Computed values

We ran PET-OMat-S+D3(BJ) (machine-learned potential) on GaAsSe4 in #112 (remark: without LO-TO splitting) and found that its highest phonon wavenumber at q = 0 (without LO–TO splitting) is 300 cm^-1.

When Zn2SiGeSe6 in #146 (-1.5% uniaxial strain along [0001]) is calculated with rVV10 (remark: without LO-TO splitting), the highest phonon wavenumber at q = 0 (without LO–TO splitting) is 320 cm^-1.

We ran SevenNet-0+D3(BJ) (machine-learned potential) on Nb2SrCa3O9 in #164 (remark: without LO-TO splitting) and found that its highest phonon wavenumber at q = 0 (without LO–TO splitting) is 859 cm^-1.

We ran DFT-r2SCAN on ordered ZnS0.25Se0.75 in #156 (-1.5% biaxial strain in the (0001) plane, other dimensions held) (remark: without LO-TO splitting) and found that its highest phonon wavenumber at q = 0 (without LO–TO splitting) is 326 cm^-1.

When PbZnP2 in #122 is calculated with PET-OMAD-S (machine-learned potential) (remark: without LO-TO splitting), the highest phonon wavenumber at q = 0 (without LO–TO splitting) is 332 cm^-1.

We ran DFT-PBEsol on BiBa4AsO8 in #65 (remark: without LO-TO splitting) and found that its highest phonon wavenumber at q = 0 (without LO–TO splitting) is 652 cm^-1.

When Al2Hg2Sr in #139 is calculated with HSE12s (remark: without LO-TO splitting), the highest phonon wavenumber at q = 0 (without LO–TO splitting) is 214 cm^-1.

When Ti2S2SeTe in #156 is calculated with r²SCAN+rVV10 (remark: without LO-TO splitting), the highest phonon wavenumber at q = 0 (without LO–TO splitting) is 370 cm^-1.